A Zn atom (neighbours O at 1.88, 1.96, 1.99 and 2.03 Å; nearest metal Zn at 2.73 Å) in a-InGaZnO4 (low density, 4.75 g/cc) (pristine, quenched model 6) was studied in HSE06 ΔSCF on r2SCAN geometries (remark: not checked against measurements; a learned potential made the glass), where its ΔBE(Zn 2p) relative to the Zn mean in the defect-free film equals -0.29 eV.